Calculated properties

Compound  System  Method  Result
clean Cu(111) surface  reaction C4H10N* → C4H9N + H* at a full inhibitor layer of butylamine (bound by BuNH2 → C4H10N* + ½ H2; 6.1 per nm²), simulation cell cross-section 1.48 nm²  r²SCAN+rVV10  C–H separation at the saddle point for the bond that breaks 1.64 Å; shorter of the two scissile nitrogen–copper bond distances at the transition state 1.97 Å; longer of the two scissile N–Cu bond lengths in the TS geometry 3.01 Å; lower bound on ν_imag of the transition state 934 1/cm; ΔE_ZPE‡ -0.18 eV
bare W(110)  reaction IiPr → C9H15N2* + H* (by C-H scission; IiPr = 1,3-diisopropylimidazol-2-ylidene), 1.13 nm² cell  r²SCAN+rVV10  C–H separation at the saddle point for the bond that breaks 1.46 Å; lower bound on ν_imag of the transition state 1116 1/cm; ZPE correction to the transition-state energy, relative to the separated reactants -0.21 eV
clean Ru(0001) surface  reaction OctSH → C8H17S* + H* (by C-H scission; OctSH = 1-octanethiol), simulation cell cross-section 1.57 nm²  r²SCAN+rVV10  C–H separation at the saddle point for the bond that breaks 1.44 Å; lower bound on ν_imag of the transition state 903 1/cm
bare Mo(110)  reaction EtSH → C2H5S* + H* (by C-H scission; EtSH = ethanethiol), 1.12 nm² cell  r²SCAN+rVV10  C–H separation at the saddle point for the bond that breaks 1.43 Å; lower bound on ν_imag of the transition state 1039 1/cm
otherwise clean GaN(10-10)  reaction Ga(CH3)2* + H* → GaCH3* + CH4(g) (elimination from an adsorbed fragment; the group's CH3 leaves with the other site's H) at two bonded surface atoms (Ga-H and N-Ga(CH3)2), 1.32 nm² cell  r²SCAN+rVV10  R(C-H) in the transition-state geometry, new bond 1.53 Å; R(Ga-C) in the transition-state geometry, bond broken 2.19 Å; R(Ga-H) in the transition-state geometry, bond broken 2.11 Å; lower bound on the magnitude of the imaginary frequency at the transition state 1303 1/cm